Calculated properties

[hybrid DFT (HSE06)] CdZn2STe2(100) slab (space group I-4m2), 8.4 Å film: mean distance to the nearest neighbour = 2.508 Å, distance between the film's outermost nuclei = 6.945 Å, shortest distance between two atoms = 2.295 Å
[hybrid DFT (HSE06)] MgZn2S3(010) slab (space group Imm2), 5.8 Å film: mean distance to the nearest neighbour = 2.302 Å, distance between the film's outermost nuclei = 4.155 Å, shortest distance between two atoms = 2.266 Å
[r2SCAN+D3(BJ)] InGaSSe2 (space group R3m), sheet, 3 layers: mean distance to the nearest neighbour = 2.431 Å, height between the outermost atoms = 25.19 Å, mean spacing of the layers = 9.464 Å
[DFT (PBEsol)] Hf2ZnSi, (010) film, about 9 Å thick (on the ordered crystal's own axes), with Ga for the outermost Zn: mean distance to the nearest neighbour = 2.562 Å, height between the outermost atoms = 7.868 Å, distance from a replaced site to the nearest atom of the rest of the film = 2.507 Å
[DFT (r2SCAN)] Ta2NiGe(100) slab (space group P2_1/m), 9.6 Å film: mean distance to the nearest neighbour = 2.478 Å, distance between the film's outermost nuclei = 7.136 Å, shortest distance between two atoms = 2.393 Å
[DFT (PBEsol)] Mn4FePtNi4(110) slab (space group P4/m), 18.8 Å film: mean distance to the nearest neighbour = 2.456 Å, distance between the film's outermost nuclei = 17.98 Å, shortest distance between two atoms = 2.334 Å
[DFT (PBEsol)] FeB (iron monoboride) (space group Cmcm), (100)-oriented surface, 4.2 Å film: mean distance to the nearest neighbour = 1.929 Å, distance between the film's outermost nuclei = 2.771 Å, shortest distance between two atoms = 1.772 Å
[DFT (r2SCAN)] CaCu2Si(10-10) slab (space group P6_3/mmc), 10.5 Å film: mean distance to the nearest neighbour = 2.492 Å, distance between the film's outermost nuclei = 9.110 Å, shortest distance between two atoms = 2.321 Å
[hybrid DFT (HSE06)] Sr2SiF8(001) slab (space group C2/m), 13.1 Å film: mean distance to the nearest neighbour = 1.916 Å, distance between the film's outermost nuclei = 11.36 Å, shortest distance between two atoms = 1.655 Å
[DFT (r2SCAN)] Sc2PBi(11-20) slab (space group R-3m), 5.7 Å film: mean distance to the nearest neighbour = 2.723 Å, distance between the film's outermost nuclei = 4.714 Å, shortest distance between two atoms = 2.607 Å
[DFT (PBEsol)] wolframite-type iron(II) molybdate(110) slab, 3.6 Å film: mean distance to the nearest neighbour = 1.838 Å, distance between the film's outermost nuclei = 2.212 Å, shortest distance between two atoms = 1.799 Å
[r2SCAN+D3(BJ)] 1T-hafnium disulfide, sheet, 2 layers: mean distance to the nearest neighbour = 2.536 Å, height between the outermost atoms = 8.756 Å, mean spacing of the layers = 5.889 Å
[DFT (r2SCAN)] Au5Ag (space group P-62m), (10-10) surface, 12.9 Å film: mean distance to the nearest neighbour = 2.797 Å, distance between the film's outermost nuclei = 11.33 Å, shortest distance between two atoms = 2.728 Å
[DFT (r2SCAN)] PtNiCu3(010) slab (space group Imm2), 5.3 Å film: mean distance to the nearest neighbour = 2.479 Å, distance between the film's outermost nuclei = 3.750 Å, shortest distance between two atoms = 2.447 Å
[DFT (r2SCAN)] Ta3Mn(110) slab (space group P4/mmm), 4.4 Å film: mean distance to the nearest neighbour = 2.484 Å, distance between the film's outermost nuclei = 2.179 Å, shortest distance between two atoms = 2.407 Å
[DFT (r2SCAN)] Pd8Au(100) slab (space group I4/mmm), 16.5 Å film: mean distance to the nearest neighbour = 2.731 Å, distance between the film's outermost nuclei = 15.12 Å, shortest distance between two atoms = 2.682 Å
[r2SCAN+D3(BJ)] AsP (space group P3m1), sheet, 4 layers: mean distance to the nearest neighbour = 2.367 Å, height between the outermost atoms = 15.09 Å, mean spacing of the layers = 4.596 Å
[DFT (r2SCAN)] CaNbO3(100) slab (space group Pnma), 11.3 Å film: mean distance to the nearest neighbour = 2.054 Å, distance between the film's outermost nuclei = 10.29 Å, shortest distance between two atoms = 1.848 Å
[DFT (r2SCAN)] HfAg4Zn5(110) slab (space group P4/mmm), 4.3 Å film: mean distance to the nearest neighbour = 2.653 Å, distance between the film's outermost nuclei = 3.064 Å, shortest distance between two atoms = 2.621 Å
[DFT (r2SCAN)] Ta5Mo2(100) slab (space group I4/mmm), 8.1 Å film: mean distance to the nearest neighbour = 2.702 Å, distance between the film's outermost nuclei = 6.312 Å, shortest distance between two atoms = 2.597 Å
[DFT (PBEsol)] Ti2Au3 (space group P4/nmm), (100) surface, 8.4 Å film: mean distance to the nearest neighbour = 2.682 Å, distance between the film's outermost nuclei = 6.760 Å, shortest distance between two atoms = 2.638 Å
[HSE06+D3] AsSe2 (space group C2/m), sheet, 5 layers: mean distance to the nearest neighbour = 2.360 Å, height between the outermost atoms = 24.72 Å, mean spacing of the layers = 5.416 Å
[DFT (r2SCAN)] Rh2Pd7(10-10) slab (space group P-31m), 8.2 Å film: mean distance to the nearest neighbour = 2.634 Å, distance between the film's outermost nuclei = 6.821 Å, shortest distance between two atoms = 2.495 Å
[DFT (r2SCAN)] CsCl-type LaTl(110) slab (space group Pm-3m), 8.3 Å film: mean distance to the nearest neighbour = 3.446 Å, distance between the film's outermost nuclei = 5.800 Å, shortest distance between two atoms = 3.445 Å